Al3 Ru2 (space group I4/mmm, No. 139), He hopping between interstitial positions, highest-energy transition state of (001) in-plane migration, He neighboring 2 Al | r2SCAN | shortest He-Al distance 1.68 Å | distance of He from the nearest ideal Al site 1.35 Å | length of He's hop 2.29 Å
Al2 Au1 (space group Fm-3m, No. 225), interstitial He, energetically preferred site, He with 8 Al and 6 Au neighbors | r2SCAN | shortest He-Al distance 2.63 Å | shortest He-Au distance 3.00 Å | distance of He from the nearest ideal Al site 2.60 Å